Computed values

GGA-PBE gives the MoSi2-type TaNi₂(110) surface (9.0 Å film) a density of states within about 0.2 eV of the Fermi level of 0.627 states/eV per atom.
GGA-PBEsol predicts that the Al₂B₃P₅(010) surface (Cm, no. 8) (3.4 Å film) has a calculated smallest direct gap of 1.579 eV.
GGA-PBE predicts that the (110) surface of PtInAl (F-43m) (8.8 Å film) has a mean distance to the nearest neighbour of 2.598 Å, a distance between the film's outermost nuclei of 7.181 Å and a shortest distance between two atoms of 2.506 Å.
vdW-DF predicts that the (110) surface of CoNiB (Fmmm) (7.1 Å film) has a net moment of 0.3 μB/atom.
GGA-PBE gives CoRu15Ge8Si8 (P1) a largest spin moment on one atom of 0.810 μB.
r²SCAN predicts that TiSnSe (P3m1, no. 156) has a density of states within about 0.2 eV of the Fermi level of 0.640 states/eV per atom and a mean Fermi velocity of 4.155 10⁵ m/s.
GGA-PBEsol predicts that a neutral Sn self-interstitial (Snᵢ) in cubic BaSnO₃ (35-atom cell) has a largest shift of a host atom of 1.171 Å.
rev-vdW-DF2 predicts that HfTiCl8 (P-1) (remark: doubtful) has a hole mass (harmonic mean over directions) of 1.829 m_e.